DFT results

Au3 Ba1 Ga2 (P6/mmm, hexagonal), Pt$_\text{Au}$ center, 1/18 substitution by r2SCAN+SOC (remark: doubtful: it includes the strain energy of another functional's geometry) → energy of substitution -0.6 eV
Al5 Co2 Pt1 Ru2 (C2/m, monoclinic) by DFT-r2SCAN → volume 14 Å^3/atom
Au1 Br3 Fr4 (Cmmm, orthorhombic), neutral Br$_\text{Au}$ center, 32-atom cell, μ$_i$ = μ$_i$(pure element) by DFT-HSE06 → E$_{form}$ -3.4 eV
BaTa2O6 (P4/mmm), neutral O vacancy (4-fold site), 36-atom cell by MS-PBEl (remark: doubtful: the moment doesn't fit the electron count, so bands are partly filled on this k-mesh) → total magnetic moment per cell 1.481 Bohr magnetons, max. atomic spin moment m$_s$ 0.244 Bohr magnetons
C1 Ta2 (10$\bar{1}$0) surface (P$\bar{3}$1m, trigonal), t$_{film}$ = 10.9 Å by DFT-r2SCAN → electronic DOS in a window of about ±0.2 eV centered on the Fermi energy 0.480 states/eV per atom
Ag1 Mn1 S4 Ti1 (Imma, orthorhombic), In$_\text{Ti}$ center, 1/4 substitution by MACE-MPA-0 (machine-learned potential) → energy of substitution 2.4 eV
Ba1 O6 Sn1 Sr1 Ti1 (F$\bar{4}$3m, cubic) by WC → effective mass of electrons 0.45 mₑ
B2 Ta3 (P4/mbm, tetragonal), In$_\text{Ta}$ center (12-fold site), 1/18 substitution by DFT-r2SCAN → unit-cell edge length a 6.189 angstrom, length of lattice vector c 3.299 angstrom, average nearest-neighbor distance at the 12-coordinate dopant site 2.768 angstrom, change in average atomic volume 0.605 %
Pd4CuIn (C2/m), neutral Cu-on-Pd antisite (next to 2 Cu, 3 In and 7 Pd), 36-atom cell by DFT (LDA) → electronic DOS in a window of about ±0.4 eV centered on the Fermi energy 0.504 states/eV per atom
Sn1 Zr8 (110) surface (I4/mmm, tetragonal), t$_{film}$ = 20.4 Å by DFT-HSE06 → calculated VBM–CBM gap 0.0 eV
TiAu2 (I4/mmm) by DFT-r2SCAN → unit-cell edge length a 3.434 angstrom, length of lattice vector c 8.582 angstrom; vs observed: a = 3.419, c = 8.514 Å (C11b)
Ag1 Ba1 Ga3 (100) surface (I4mm, tetragonal), t$_{film}$ = 9.0 Å by BEEF-vdW (remark: doubtful: it includes the strain energy of another functional's geometry) → E$_{surf}$ 0.6 J m-2
Bi1 Mn1 Na1 (P4/nmm, tetragonal), neutral V$_\text{Bi}$ center, 24 atoms per supercell by DFT-r2SCAN (remark: doubtful) → total magnetic moment per cell 0.333 Bohr magnetons, max. atomic spin moment m$_s$ 4.095 Bohr magnetons
Cd5S3Te2 (Cm), P substituting for S (site 3 of 3), 1 in 9 by DFT-HSE06 (remark: doubtful: it includes the strain energy of another functional's geometry) → energy of substitution 2.5 eV
TiO2-II (Pbcn), Cu substituting for Ti, 25% Cu by DFT-r2SCAN → total magnetic moment per cell 1 Bohr magnetons, max. atomic spin moment m$_s$ 0.597 Bohr magnetons
Cu2 O4 Sc1 Y1 (11$\bar{2}$0) surface (P$\bar{3}$m1, trigonal), t$_{film}$ = 8.4 Å by DFT-PBEsol → electron affinity 1.9 eV